DFT results

| compound | case | method | remark | binding energy of the solute–V_Ni pair at neighbouring sites (positive = bound) [eV] |
|---|---|---|---|---|
| K on Ni's site in amorphous Ni50Ta50 | mean over sites | RPBE on r²SCAN geometries | not checked against measurements; a learned potential made the glass; some hops differ from the host atom's; only 1 site gave a value; sites were chosen for an easy hop of the host's atom | 0.14 |